First-principles data

Task: estimate the r²SCAN+rVV10 result for Ge2SbS3 (P21/m).
Answer: reflectance (450 nm) 38 %, reflectance (550 nm) 35 %, reflectance (633 nm) 31 % and reflectance (650 nm) 31 %

Q: What does r²SCAN give for Ca8RhZn2 (C2/m)?
A: The reflectance (450 nm) is 53 %, the reflectance (550 nm) is 56 %, the reflectance (633 nm) is 60 % and the reflectance (650 nm) is 60 %.

Q: What does r²SCAN give for SrCaPd2 (Fm-3m)?
A: The reflectance (450 nm) is 48 %, the reflectance (550 nm) is 63 %, the reflectance (633 nm) is 69 % and the reflectance (650 nm) is 70 %.

Task: estimate the r²SCAN result for InSn (Cmmm).
Answer: reflectance (450 nm) 86 %, reflectance (550 nm) 86 %, reflectance (633 nm) 82 % and reflectance (650 nm) 82 %

Q: What does r²SCAN give for Ag2Au6Zn (P42/mnm)?
A: The reflectance (450 nm) is 39 %, the reflectance (550 nm) is 83 %, the reflectance (633 nm) is 90 % and the reflectance (650 nm) is 91 %.

Q: What does r²SCAN+rVV10 give for SmBi (Fm-3m)?
A: The reflectance (450 nm) is 41 %, the reflectance (550 nm) is 40 %, the reflectance (633 nm) is 40 % and the reflectance (650 nm) is 40 %.

Q: What does r²SCAN give for La3Ag11 (Immm)?
A: The reflectance (450 nm) is 51 %, the reflectance (550 nm) is 62 %, the reflectance (633 nm) is 65 % and the reflectance (650 nm) is 65 %.

Task: estimate the r²SCAN result for ScCuAu4 (P4/mmm).
Answer: reflectance (450 nm) 48 %, reflectance (550 nm) 49 %, reflectance (633 nm) 52 % and reflectance (650 nm) 54 %

Task: estimate the r²SCAN result for ScNiPtSn (F-43m).
Answer: reflectance (450 nm) 41 %, reflectance (550 nm) 41 %, reflectance (633 nm) 51 % and reflectance (650 nm) 51 %

Q: What does r²SCAN give for YNi2Ge3 (I4/mmm)?
A: The reflectance (450 nm) is 47 %, the reflectance (550 nm) is 45 %, the reflectance (633 nm) is 49 % and the reflectance (650 nm) is 49 %.

Task: estimate the r²SCAN result for Fe2Zn3 (I4/mmm).
Answer: reflectance (450 nm) 50 %, reflectance (550 nm) 53 %, reflectance (633 nm) 60 % and reflectance (650 nm) 60 %

Q: What does r²SCAN give for Cs2Na(CO3)2 (R-3m)?
A: The reflectance (450 nm) is 5 %, the reflectance (550 nm) is 2 %, the reflectance (633 nm) is 6 % and the reflectance (650 nm) is 8 %.